Within optB88-vdW//rev-vdW-DF2, SiBr$_{2}$N(CH$_{3}$)$_{2}$* → N(CH$_{3}$)$_{2}$* + SiBr$_{2}$* on TiSi(210) (Si-term., b < c < a) (remark: the same calculation in rev-vdW-DF2 missed its lab check) is found to have a reaction barrier measured from the adsorbed reactant of 0.74 eV. H_S defect in a free-standing GaS monolayer was studied in rev-vdW-DF2 (remark: such values missed their lab check), where its ε(+/0) − E$_{v}$ equals 1.13 eV, its donor ionization energy (+/0) equals 1.30 eV, its defect level ε(+1/0) with respect to the vacuum level equals -5.32 eV, its acceptor ionization energy (0/-) equals 1.45 eV, its E$_{c}$ − ε(0/-) equals 0.98 eV and its defect level ε(0/-1) with respect to the vacuum level equals -5.00 eV. Within a mean-field microkinetic model on RPBE//rev-vdW-DF2 (worse than guessing on published processes), thermal ALD of MoSi$_{2}$ on Si-terminated tetragonal MoSi$_{2}$(112) using MoF$_{5}$ and then SiH$_{3}$Cl (doses: 10 Pa for 2 s then 100 Pa for 10 s, with 5 s purges) (remark: this model missed its lab check; growth from the precursor alone may be false; saturation is unsure, as dense layers rebuild the surface; no growth of MoSi2; that may be false, as this functional puts deposition too far uphill; not yet steady) is found to have a net per-cycle Mo growth at 200 °C of 0.00 atoms/nm², a net per-cycle Si growth at 200 °C of -0.025 atoms/nm², a net per-cycle Mo growth at 300 °C of 0.00 atoms/nm² and a net per-cycle Si growth at 300 °C of 0.00 atoms/nm². Within optB88-vdW//rev-vdW-DF2, MoO2(acac)2 adsorbed on Mo(110) precovered with 9.1 H per nm² (1.75 nm² cell, acac: acetylacetonate) (remark: the same calculation in rev-vdW-DF2 missed its lab check on clean surfaces; an adsorbed state may be short-lived) is found to have a weakening of adsorption relative to the clean surface (positive if weaker) of 0.36 eV. Within r2SCAN+rVV10, the etch step (*O)SiF3 + HF(g) + H2O(g) → *OH + H2O(g) + SiF4(g) (HF breaking the last Si-O back bond, with H2O as the proton's relay; once the site has reacted with 2 HF) on SiO$_{2}$ (amorphous, free surface OH: 1.4 nm⁻²) (Si center with bond distances of 1.56, 1.57 and 1.58 Å to F and 1.59 Å to O before reaction, 1.59 Å bond cleaved, 1.45 nm² simulation cell) (remark: a lower adsorbed state, with the proton already passed, may exist; one patch of a glass that a learned potential made; one site of one small amorphous model; the surface is metastable, as it has a lower form) is found to have a ZPE correction to the coadsorption energy of both molecules before reaction of 0.24 eV. Within CCSD(T)//ωB97X-D3(BJ), dissociative electron attachment to gas-phase BHBr$_{2}$ yielding BHBr⁻ + Br (remark: not checked against measurements) is found to have a minimum energy thermochemically required for the reaction at 0 K of 3.40 eV. Within r2SCAN+rVV10, a 6-atom Sb cluster on Ta(110) (unreacted with the surface) (remark: this method missed its lab check) is found to have an energy of the heaped or upright form less the flat-lying form of 5.12 eV. Within r²SCAN, interstitial oxygen in amorphous indium gallium zinc oxide (In:Ga:Zn = 4:2:3) (at a site where it rests at charge 0 as a peroxide ion, with O bonded to In at 2.12 Å, In at 2.20 Å, In at 2.55 Å, and O bonded to Zn at 1.94 Å, In at 2.18 Å, Ga at 2.23 Å) (remark: a learned potential made the glass; not checked against measurements, and a related check on crystals missed; one site in one model; includes a lasting rearrangement of the glass) is found to have an ε(0/2-) − E$_{v}$ of 0.58 eV.